Calculations on TmCrTeO6 (P-31c) with r2SCAN+U yield a bulk modulus of 171 GPa.
Calculations on Ti₃Mn (Immm) with DFT (r2SCAN) yield an elastic constant (C11) of 279 GPa, an elastic constant (C12) of 88.9 GPa, an elastic constant (C13) of 80.0 GPa, an elastic constant (C22) of 236 GPa, an elastic constant (C23) of 91.9 GPa and an elastic constant (C33) of 262 GPa.